Computed values

Ba₂Zn₄AlGe₃ [#115] / r2SCAN / CIE 1976 lightness 75 / CIELAB a* 1 / CIELAB yellow-blue coordinate b* -5 / CIE 1976 a,b chroma 6
Sr3Au4 [Immm] / r2SCAN / unscreened plasma frequency 3.98 eV / Fermi-surface rms average of v_F 6.24 ×10⁵ m/s / ρ·λ 21.9 ×10⁻¹⁶ Ω m² / minimum plasma energy ħω_p 3.68 eV / largest principal value of ω_p 4.47 eV / ρλ along the most favorable axis 17.5 ×10⁻¹⁶ Ω m²
Na₄Bi₃MnSe₈ [#166] / r²SCAN+rVV10 / electric field gradient V_zz at Bi 3.24 ×10²¹ V/m² / EFG asymmetry parameter η at the Bi site 0.82 / Bi quadrupolar coupling constant C_Q (absolute value) 33.1 MHz / highest ν_NQR(Bi) 5.20 MHz / electric field gradient V_zz at Mn -0.01 ×10²¹ V/m²
SrCrF₄ [#15] / r²SCAN+U / effective density of states in the valence band at 300 K 6.7e+20 cm^-3 / energy offset ΔE to the next same-spin valence band 0.00 eV